{"compound": "Heusler-type trimanganese silicide", "system": "under uniaxial strain of -3.6% in the [001] direction, other dimensions fixed", "method": "PET-OMat-S (machine-learned potential)", "softest optical mode frequency at q = 0 (negative if unstable) [cm^-1]": 237.8}
{"compound": "InSc3Cd2O8", "space_group": "R-3m", "system": "-2.4% (0001) biaxial strain", "method": "PBEsol", "softest optical mode frequency at q = 0 (negative if unstable) [cm^-1]": 95.32, "average high-frequency dielectric constant": 4.649, "directionally averaged long-wavelength refractive index": 2.156, "extraordinary minus ordinary refractive index": 0.060}
{"compound": "SrNiTeO6", "space_group": "P312", "method": "PBEsol", "softest optical mode frequency at q = 0 (negative if unstable) [cm^-1]": 122.8}
{"compound": "Ga2ZnAgTi2", "space_group": "P-6m2", "system": "under an applied pressure of 12 GPa", "method": "PET-OMAD-S (machine-learned potential)", "softest optical mode frequency at q = 0 (negative if unstable) [cm^-1]": 78.76}